Calculated properties

HgKRbSb in P-3m1 by DFT-LDA (remark: doubtful: it includes the strain energy of another functional's geometry) => formation energy -0.28 eV per atom
Y3LaAs4 in Cmmm by AM05 (remark: doubtful: it includes the strain energy of another functional's geometry) => formation energy -1.57 eV per atom
Cd5IrFe4 in P4/mmm by GGA-PBEsol => formation energy 0.41 eV per atom
VNbZr2O8F2 in Cm by GGA-PBEsol => formation energy -3.05 eV per atom